C, ultrathin sheet, uniaxial strain of +1.5% in the sheet plane, transverse to the shortest primitive vector by PET-MAD-S 1.6 (machine-learned potential) => energy relative to the unstrained cell 5.228 meV/atom, uniaxial stress, positive in tension 4.270 N/m
W4Se5S3 (Cm), -2.4% biaxial strain in the (100) plane by PBE+D3(BJ) => energy relative to the unstrained cell 18.44 meV/atom, mean in-plane stress, positive in tension -6.765 GPa
half-Heusler ScNiBi (F-43m), -2.4% equibiaxial strain in (001) by DFT-LDA => energy relative to the unstrained cell 16.68 meV/atom, mean in-plane stress, positive in tension -6.098 GPa
sodalite-type Ca4Al6O13, -1% equibiaxial strain in (001) by DFT (PBE) => energy relative to the unstrained cell 1.311 meV/atom, mean in-plane stress, positive in tension -1.250 GPa
ordered HgS0.25Se0.75 (P3m1), +1.2% equibiaxial strain in (0001) by Stillinger-Weber (force field) => energy relative to the unstrained cell 2.218 meV/atom, mean in-plane stress, positive in tension 1.078 GPa
ScVMo2 (P2/m), +3% equibiaxial strain in (010) by PET-MAD-S 1.6 (machine-learned potential) => energy relative to the unstrained cell 16.01 meV/atom, mean in-plane stress, positive in tension 4.976 GPa
Cu2InAlO4 (Imm2), -3% equibiaxial strain in (100) by SevenNet-l3i5+D3(BJ) (machine-learned potential) => energy relative to the unstrained cell 26.22 meV/atom, mean in-plane stress, positive in tension -12.11 GPa
Ti3MoSi3Ge (Pmm2), +2.4% equibiaxial strain in (100) by r2SCAN meta-GGA (remark: doubtful) => energy relative to the unstrained cell 10.63 meV/atom
In3AlAs4 (R3m), -2.4% biaxial strain in the (0001) plane by DFT (PBEsol) => energy relative to the unstrained cell 12.50 meV/atom, mean in-plane stress, positive in tension -3.182 GPa
PbCdSnTe3 (Cm), uniaxial [100] strain of +3% by DFT (PBE) => energy relative to the unstrained cell 2.280 meV/atom, uniaxial stress, positive in tension 0.723 GPa
TaNbW2S8 (Pmm2), +4.5% equibiaxial strain in (010) by PBE+D3(BJ) => energy relative to the unstrained cell 56.75 meV/atom, mean in-plane stress, positive in tension 10.49 GPa
SnGeSi2O8 (Pm), +2% equibiaxial strain in (001) by MACE-MPA-0 (machine-learned potential) => energy relative to the unstrained cell 8.922 meV/atom, mean in-plane stress, positive in tension 7.415 GPa